When monoclinic beryllium sulphate (BeSO4) in Pc is calculated with DFT-r2SCAN, the formation energy is -1.98 eV/atom. In the lab, BeSO4 (α, I-4) shows a formation enthalpy of -288.05 kcal/mol (298 K).
We ran DFT-r2SCAN on monoclinic lanthanum osmium carbide (LaOsC2) in Cc and found that its formation energy is -0.15 eV/atom.
When tetragonal Co9O8Cl2 in P-4m2 is calculated with DFT-r2SCAN, the formation energy is -1.08 eV/atom.
When tetragonal PdTl2I2Br4 in I4/mmm is calculated with r2SCAN+rVV10, the formation energy is -0.56 eV/atom.
When WAl2 in Cmcm is calculated with DFT-PBE, the formation energy is -0.10 eV/atom.
We ran r2SCAN+D4 on triclinic W3TeI4 in P-1 and found that its formation energy is -0.13 eV/atom.
We ran r2SCAN+rVV10 on LiNbCl6 in R-3 and found that its formation energy is -1.69 eV/atom.
When monoclinic lithium vanadium sulfide (LiV2S4) in C2/m is calculated with DFT-r2SCAN, the formation energy is -1.24 eV/atom.